DFT results

We ran DFT-r2SCAN on an In atom (bonded to 5 O; to 6 O without the defect; 2.34 Å from the defect) at an O vacancy (charge 0; the missing O was bonded to 1 In, 1 Ga and 2 Zn; nearest metals Ga at 1.5 Å, Zn at 1.7 Å, In at 2.3 Å, Zn at 2.6 Å and Zn at 3.3 Å) in InGaZnO₄ in the amorphous phase (remark: such values missed their lab check, which had only other elements; a learned potential made the glass) and found that its quadrupole coupling constant C_Q of ¹¹⁵In is 190 MHz and its EFG asymmetry parameter η is 0.42.